Calculated properties

Crystal & System & Functional & Remark & Result \\
\hline
(Mg, Ti)-codoped w-Al$_{0.67}$Sc$_{0.33}$N with Mg on 4.17% and Ti on 4.17% of cation sites & stress-free, Al$_{28}$Sc$_{16}$Ti$_{2}$Mg$_{2}$N$_{48}$ SQS supercell, one configuration & LDA & the same calculation in r2SCAN+rVV10 missed its lab check & ε∞ (E ⊥ c) 5.56; out-of-plane optical dielectric constant (parallel to c) 5.95 \\
gas-phase oxidative addition Ru(cymene) + NH3 → RuH(cymene)(NH2) & cymene: p-cymene & ωB97X-V & - & atomic charge of Ru in the first reactant from Hirshfeld population analysis 0.19 e \\